We ran transition-state theory on rev-vdW-DF2//r2SCAN+rVV10 on trichloro(cyclopentadienyl)hafnium adsorbed on bare Mo(110) surface (1.12 nm² cell, gas at 10 Pa) (remark: this method missed its lab check on desorption; the adsorbed molecule has a nearly broken bond) and found that its common logarithm of the fraction of sites occupied by the intact molecule at equilibrium at 250 °C, disregarding reactions is 0.0.
When interstitial B diffusion in rhombohedral lanthanum aluminate (path: the lowest for long-range travel within one plane, charge +3) is calculated with DFT-r2SCAN (remark: rough, as the host's stress is far from linear; a rival form or path lies close; depends on the cell's size; it may have changed its form; not checked against measurements), the activation energy for migration in the most favorable orientation, uniaxially stressed along [100] to +1% strain is 1.800 eV.
We ran B2GP-PLYP-D3(BJ)//ωB97X-D3(BJ) on the gas-phase dissociative ionization e⁻ + SnMe3(vinyl) → SnMe3 + C2H3⁺ + 2 e⁻ (remark: not checked against measurements) and found that its thermochemical threshold at 0 K is 11.89 eV.
We ran r2SCAN+rVV10 on In-substituted wurtzite AlN (16.7% of all cation sites) with substitution limited to every second c-plane cation layer (stress-free, Al40In8N48 cell, single domain) (remark: not checked against measurements) and found that its stiffness coefficient C11 is 362 GPa, its stiffness coefficient C12 is 134 GPa, its stiffness coefficient C13 is 106 GPa, its stiffness coefficient C33 is 367 GPa and its stiffness coefficient C44 is 102 GPa.
When the elementary step Rh(cyclo[CCHCHCHCH])(COD)* → Rh(COD)* + cyclo[CCHCHCHCH]* over Rh(211) (cod: 1,5-cyclooctadiene) is calculated with optB88-vdW//rev-vdW-DF2 (remark: the same calculation in rev-vdW-DF2 missed its lab check; no saddle, and the path may rise further), the E_max(proposed path) − E(adsorbed reactant) is 0.52 eV.
When the wet-etch step in which aqueous F⁻ breaks the Ge-Si bond of the SiGe cluster model Ge(SiH3)2F-SiH3 (3 further explicit waters, etchant at 1 mol/L, an alternative to the lowest path found, associative path) is calculated with r2SCAN-D4/SMD//B3LYP-D4 (remark: this method missed its lab check; rough, as a constrained structure stands in for a saddle; ωB97M-V's barriers for Ge and SiGe are far above those from measured etch rates), the ΔG‡ at 25 °C (maximum rise in G from the reactants or any prior minimum) is 145.4 kJ mol⁻¹.
We ran B2GP-PLYP-D3(BJ)//ωB97X-D3(BJ) on TaF2Cl2 → TaFCl2 + F (gas phase) (remark: not checked against measurements; a ground state's spin is unsure) and found that its BDE at 0 K is 5.85 eV.
We ran HSE06 on r2SCAN+rVV10 geometries on t-Hf0.5Zr0.5O2:La (P42/nmc) with 6.25% La on the cation sublattice and 1.56% charge-compensating V_O on the O sublattice (clamped to the polar phase's (001) plane at -1% biaxial strain, in its own lowest orientation, one quasi-random Hf15Zr15La2O63 cell) (remark: not checked against measurements) and found that its calculated bandgap (counting any defect levels) is 5.56 eV.
When the Σ5 (430)/(100)[001] asymmetric tilt grain boundary in rock-salt TiN is calculated with PBEsol + Landauer transport (remark: the same calculation in r2SCAN missed its lab check on pure metals' clean boundaries), the specific resistance (resistance × area) is 1.69 fΩ m², the electron reflection coefficient R (mean), (430) side incidence is 68.5 %, the electron reflection coefficient R (mean), (100) side incidence is 64.9 % and the Landauer conductance divided by cross-sectional area is 0.3940 ×10¹⁵ S/m².
We ran transition-state theory on r2SCAN+rVV10 on the reaction HfCp(NMe2)3 → Hf(NMe2)3* + C5H5* (HfCp(NMe2)3 = (cyclopentadienyl)tris(dimethylamido)hafnium) on clean (001) surface of C54-type TiSi2 (1.57 nm² cell, gas at 10 Pa) (remark: this method missed its lab check on sticking probabilities; a higher saddle may lie on the way; other bonds change too; the adsorbed molecule has a nearly broken bond; the product can fall back, so it assumes a further step that takes 1 s; the slab has a lower form; with estimated vibrations) and found that its common logarithm of the net per-site reaction rate in s⁻¹ at 150 °C, competition from other reactions ignored is -0.6, its common logarithm of the net per-site reaction rate in s⁻¹ at 250 °C, competition from other reactions ignored is -0.7, its common logarithm of the net per-site reaction rate in s⁻¹ at 350 °C, competition from other reactions ignored is -0.9 and its common logarithm of the net per-site reaction rate in s⁻¹ at 450 °C, competition from other reactions ignored is -3.0.
We ran PBEsol ΔSCF on r2SCAN+rVV10 geometries on a C atom (in CO; bonded to O, and to 3 W of the surface) of the adsorbed product of the step Mo(CO)6 → Mo(CO)5* + CO* on pristine W(110) (coverage 0.88 per nm²) (remark: its lab check passed, but had no case like this; the product may have lower forms) and found that its C 1s core-level binding energy relative to E_F (calibrated against one experimental peak) is 284.87 eV.
We ran DFT-r2SCAN on vacancy-assisted Au migration in copper dialuminide (CuAl2) (I4/mcm) (on Al's site, paired with a vacancy of Al, rich limits set by the pure elements or spontaneous vacancies, ignoring other compounds) (remark: this method missed its lab check; an upper bound; diffusion in real samples may be far faster) and found that its E_a for diffusion, equilibrium c_v, Cu-rich is 1.38 eV and its E_a for diffusion, equilibrium c_v, Al-rich is 1.62 eV.
We ran rev-vdW-DF2 on the Rh_3 cluster on α-cristobalite SiO2(101) with 4.9 Si-CH3 groups per nm² (unreacted with the surface) (remark: the same calculation in r2SCAN+rVV10 missed its lab check; rests on an intact structure that is metastable against reacting with the surface) and found that its energy of the heaped or upright form less the flat-lying form is -0.53 eV.
We ran r2SCAN+rVV10 on one Cl2 molecule on free-standing monolayer h-BN with a six-atom hole (one ring) whose 6 rim atoms each carry one H (in its physisorption well) (remark: the molecule can also react with the sheet) and found that its Cl-Cl bond length in the molecule is 2.026 Å, its maximum displacement d_max of any atom in the sheet is 0.20 Å and its M_tot (spin) is 0.00 μB.
When the reaction Al-O + NH3 → Al-NH2 + H-O of one molecule with one Al-O bond in amorphous Zr2Al2O7 (at one 1.79 Å bond picked for a low product, with the attacked Al bonded to 4 O, and the leaving O to 2 Al and 1 Zr at angles of 112° and 135° to the bond) is calculated with r2SCAN+rVV10 (remark: a learned potential made the glass; other bonds change too), the zero-point energy correction to the pre-reaction complex energy (relative to the free gas and the empty glass) is 0.20 eV.
We ran RPBE//rev-vdW-DF2 on cyclo[C(CHC)CCHCHCH]* + O* → cyclo[C(CHC)CCCHCH]* + OH* on Ru(0001) and found that its E_a relative to separately adsorbed reactants is 1.68 eV.
When polar orthorhombic (Pca21) Hf0.5Zr0.5O2 with Ce on 12.5% of the cation sites ((001) film at -2% biaxial strain, one quasi-random Hf14Zr14Ce4O64 cell) is calculated with r2SCAN+rVV10, the mean Born dynamical charge of Ce is 5.56 e, the mean Born dynamical charge of Hf is 5.31 e, the mean Born dynamical charge of Zr is 5.40 e and the mean Born dynamical charge of O is -2.69 e.
We ran r2SCAN+rVV10 on monoclinic (P21/c) ZrO2 with Zn on 6.25% of the cation sites and compensating vacancies on 3.12% of the O sites (stress-free, one quasi-random Zr30Zn2O62 cell) (remark: not checked against measurements) and found that its energy relative to the polar orthorhombic Pca2_1 phase is -36.3 meV per formula unit.
When CH2CHCH2-covered Al/Co-terminated CoAl(110) (0.91 nm² cell) is calculated with r2SCAN+rVV10//rev-vdW-DF2 (remark: not checked against measurements; lies above a mixture of thinner and denser layers in rev-vdW-DF2; the energy of spin polarization is rev-vdW-DF2's; the slab's lower magnetic state isn't used), the adsorbate formation energy averaged over the layer, 5.5 nm⁻², with chemical potentials set by CH4(g) and H2(g) is 2.86 eV.
When the V_C–B_C center in 4H-silicon carbide (4H polytype, charge +1, on the C site with 4 Si at 1.89 Å, atom: C with 4 Si at 1.84 to 1.93 Å, 3.1 Å from the defect) is calculated with DFT-r2SCAN, the C Bader charge q (ground state) is -2.71 e and the Bader charge difference Δq of C (defective minus pristine crystal) is 0.02 e.
We ran HSE06 on r2SCAN geometries on an O atom (bonded to 3 In and 1 Ga; 3.62 Å from the defect) at an O vacancy (charge +2; the missing O was bonded to 2 In and 2 Zn; nearest metals In at 2.0 Å, Zn at 2.3 Å, Zn at 2.3 Å, In at 3.0 Å and Zn at 3.4 Å) in amorphous In-Ga-Zn oxide (In:Ga:Zn = 3:1:1) (remark: such values missed their lab check; a learned potential made the glass; includes a lasting rearrangement of the glass) and found that its electric quadrupole coupling constant C_Q of the O-17 nucleus is -2.70 MHz.
We ran HSE06 ΔSCF on r2SCAN geometries on Li on Zn's site next to a vacancy of O in wurtzite ZnO (P63mc) (charge +1, atom: O with 1 Li at 1.87 Å and 3 Zn at 1.93 to 1.95 Å, 1.9 Å from the defect) (remark: such values missed their lab check) and found that its O 1s XPS chemical shift relative to the defect-free host is -0.18 eV.
We ran ωB97M-V//ωB97X-D3(BJ) on the gas-phase dissociative ionization e⁻ + GeH2(SMe2) → GeH2⁺ (as loosely held pieces) + Me2S + 2 e⁻ (remark: not checked against measurements) and found that its thermochemical threshold at 0 K is 9.67 eV.
When gaseous SiHMe2Cl (name: chlorodimethylsilane) is calculated with ωB97M-V without VV10//ωB97X-D3(BJ), the dipole moment is 2.08 D.
When the V_Ti–N complex in titanium monosilicide (TiSi) (Pnma) (N next to 2 Si and 3 Ti, including the vacancy's formation, N taken from N2 gas, removed Ti referred to the pure element) is calculated with DFT-r2SCAN (remark: not checked against measurements), the heat of solution without zero-point correction is 3.29 eV and the ZPE-corrected solution energy is 3.29 eV.
When gaseous Si(SiCl3)Cl⁺ (doublet, cation of: chloro(trichlorosilyl)silicon) is calculated with ωB97X-D3(BJ), the q_Hirshfeld(central Si) is 0.51 e, the Hirshfeld charge on the trichlorosilyl ligand is 0.41 e, the q_Hirshfeld(terminal Cl on central Si) is 0.08 e, the Hirshfeld spin population on the central Si atom is 0.59, the Hirshfeld spin population on the trichlorosilyl ligand is 0.31 and the integrated spin density on the monoatomic Cl ligand of the central Si (Hirshfeld partitioning) is 0.10.
We ran detailed balance with unit sticking on optB88-vdW//rev-vdW-DF2 on Al(N(CH3)2)F2 on the Al-terminated RuAl(100) surface (remark: the same calculation in rev-vdW-DF2 missed its lab check on binding energies) and found that its log10 of the rate constant for desorption in s⁻¹ at 200 °C is -12.9, its log10 of the rate constant for desorption in s⁻¹ at 300 °C is -7.5 and its log10 of the rate constant for desorption in s⁻¹ at 400 °C is -3.6.
When a Si dangling bond backed by two C and one N near the nitrided SiO2/4H-SiC(11-20) interface (0.6 Å into the 4H-SiC from interface 2, total charge -1, reaction: Si-H + H in a bond of the channel → bare Si + H2) is calculated with HISS (remark: one path at one site in one model; the bonds that change differ from those named; the same calculation in HSE06 missed its lab check), the energy of the initial state relative to the neutral dangling bond alone, H2 in the gas and an electron at the conduction edge of 4H-SiC is -1.01 eV, the energy of the transition state relative to the neutral dangling bond alone, H2 in the gas and an electron at the conduction edge of 4H-SiC is 0.72 eV and the energy of the final state relative to the neutral dangling bond alone, H2 in the gas and an electron at the conduction edge of 4H-SiC is 0.07 eV.
We ran ωB97X-D3(BJ) on the reactant-side complex in the gas-phase protolytic ligand exchange TiI4 + CH3CH(CH3)OH → Ti(CH3CH(CH3)O)I3 + HI (singlet) and found that its H–I separation for the bond created by the reaction is 2.68 Å and its Mayer bond order for the hydrogen–iodine bond established in the course of the reaction is 0.04.
When an O atom (neighbours Ga at 1.83 Å (which has 4 O), Zn at 1.88 Å (4 O), In at 2.02 Å (5 O)) in a-In–Ga–Zn–O with cation ratio In:Ga:Zn = 4:2:3 (defect-free, quenched sample 2, 1 eV broadening, energy scale calibrated to ZnO's measured peak) is calculated with LAK with a full core hole on r2SCAN geometries (remark: not checked against measurements; a learned potential made the glass), the O K-edge absorption intensity at the top of peak 1 of 2 (as a cross section) is 1.12 Mb and the maximum cross-section σ_max of O K-edge absorption peak 2 of 2 is 0.45 Mb.
We ran r2SCAN on HSE06 geometries on the point defect O_i in α-alumina (R-3c) (charge +1, spin 1/2, about C1 symmetry, nucleus: Al with 6 O at 1.81 to 1.98 Å, 2.44 Å from the atom with the most spin) and found that its quadrupole coupling constant C_Q(²⁷Al) is 3.05 MHz and its Voronoi atomic spin population ρ is 0.002 electrons.
We ran ωB97M-V/SMD//B3LYP-D4 on the second intermediate in the aqueous cleavage of the Si-Si bond of Si(OH)3-SiH3 (a cluster model of silicon) by water (helped by F⁻) (3 further explicit waters, etchant at 1 mol/L, associative path; at this point: with the bond broken and a new group on the center) and found that its IAO partial charge of the central Si is 1.94 e and its q_IAO(leaving Si) is -0.27 e.